Calculated properties

DFT (r2SCAN) predicts that cubic Pt₇Ga [Fm3̄m, No. 225] has a Re(ε) at 633 nm of -14 and an imaginary permittivity ε″ at 633 nm of 21. DFT (r2SCAN) gives rhombohedral NaCuF₂ [R3̄m, No. 166] a hull distance of 100 meV atom⁻¹, a cohesive energy E_c of 3.78 eV/atom and a density ρ of 3.73 g/cc.